Simulation summary

When Li2LaAlO4 (space group I-42m) is calculated with HSE06 hybrid DFT, the calculated VBM–CBM gap is 6.6 eV. When bismuth oxyselenide (space group I4/mmm) (+1% axial strain along [100] at fixed cross-section) is calculated with DD-RSH-CAM, the calculated VBM–CBM gap is 1.0 eV. When AuAgZnIn (space group F4̄3m) is calculated with PBEsol+SOC, the calculated VBM–CBM gap is 0.0 eV. When AgBGeO4 (space group I-4) is calculated with r²SCAN0, the calculated VBM–CBM gap is 4.7 eV. When Mg₆NiPtPd₄ (space group I4/mmm) (-0.8% axial strain in the [001] direction) is calculated with HSE06 hybrid DFT, the calculated VBM–CBM gap is 0.0 eV. When Ca₆SeTe₃S₂ (space group C2) is calculated with DFT (PBEsol), the calculated VBM–CBM gap is 1.4 eV. When V₂MoZn (space group Immm) is calculated with DFT (PBEsol), the calculated VBM–CBM gap is 0.0 eV. We ran HSE06 hybrid DFT on Cu₅In (space group P6̄2m) and found that its calculated VBM–CBM gap is 0.0 eV. Measurements on GaAs (phase not stated) find a band gap of 1.42 eV (298 K, direct, intrinsic). When gallium arsenide (space group P4₂/mnm) is calculated with GW (G₀W₀@HSE06), the calculated VBM–CBM gap is 1.4 eV. When FrCs3CuBr3 (space group Amm2) is calculated with HSE06 hybrid DFT, the calculated VBM–CBM gap is 2.7 eV. We ran HSE06 hybrid DFT on In₄AsPBi₂ (space group I4̄) (biaxially strained by +1.5% in the (001) plane) and found that its calculated VBM–CBM gap is 0.0 eV. We ran HISS+SOC on SnMoSe₄ (space group Cm) and found that its calculated VBM–CBM gap is 0.0 eV. Experiment gives unstrained SnO (P4/nmm) a band gap of 0.7 eV (indirect, approximate). We ran DFT-LDA on tin monoxide (space group Pmn2₁) (+2.4% shear deformation between [100] and [001]) and found that its calculated VBM–CBM gap is 1.2 eV. When InGa₂AlO₆ (space group R3̄) (under an applied pressure of 5 GPa) is calculated with DFT-LDA, the calculated VBM–CBM gap is 2.7 eV. We ran HSE06 hybrid DFT on double perovskite LiLa₂NbO₆ (+1.5% shear deformation between [001] and [010]) and found that its calculated VBM–CBM gap is 5.2 eV. We ran HSE06 hybrid DFT on Cu₂Hg₂Ga₂TeS₅ (space group P1) and found that its calculated VBM–CBM gap is 0.5 eV. We ran r2SCAN meta-GGA on HfZr3H8 (space group I4/mmm) and found that its calculated VBM–CBM gap is 0.0 eV. We ran r2SCAN meta-GGA on Cs₃F₂Br (space group P3̄m1) (at the lattice parameters of Cs₃F₂Cl) and found that its calculated VBM–CBM gap is 5.0 eV. When Fe₂As₂O₇ (space group C2/m) (at the lattice parameters of Fe₂P₂O₇) is calculated with WC, the calculated VBM–CBM gap is 0.0 eV. When La₅YAu₄Hg₂ (space group I4mm) is calculated with HSEsol, the calculated VBM–CBM gap is 0.0 eV. When CuZn₂WAs₄ (space group I4̄2m) is calculated with HISS, the calculated VBM–CBM gap is 0.0 eV. When SrBeSi₂As₄ (space group I4̄) is calculated with DFT-LDA, the calculated VBM–CBM gap is 0.0 eV. When Mo₂IrSi₃ (space group P4/mmm) (biaxially strained by +3% in the (110) plane) is calculated with HSE03, the calculated VBM–CBM gap is 0.0 eV. We ran AM05 on Ga2BN2P (space group Imm2) (+1% uniaxial strain along [001]) and found that its calculated VBM–CBM gap is 1.2 eV.